MAX-phase Ti2GaN / r2SCAN / wavelength (dip in reflectance) 650 nm / reflectance (dip in reflectance) 51 %
hexagonal TiTaGaC [P-6m2, no. 187] / r2SCAN / wavelength (dip in reflectance) 540 nm / reflectance (dip in reflectance) 44 %
cubic Mg2RhAu [Fm-3m, no. 225] / r2SCAN / wavelength (dip in reflectance) 520 nm / reflectance (dip in reflectance) 45 %
cubic CuGaAl [F-43m, no. 216] / r2SCAN / wavelength (dip in reflectance) 590 nm / reflectance (dip in reflectance) 37 %
orthorhombic SrCaCuSe3 [Cmcm, no. 63] / r2SCAN+rVV10 / wavelength (dip in reflectance) 650 nm / reflectance (dip in reflectance) 6 %
TaNiRh [P63/mmc] / r2SCAN / wavelength (dip in reflectance) 610 nm / reflectance (dip in reflectance) 45 %
tetragonal VCu2 [I4/mmm, no. 139] / r2SCAN / wavelength (dip in reflectance) 510 nm / reflectance (dip in reflectance) 51 %
Ti [P63/mmc] / r2SCAN / wavelength (dip in reflectance) 400 nm / reflectance (dip in reflectance) 49 %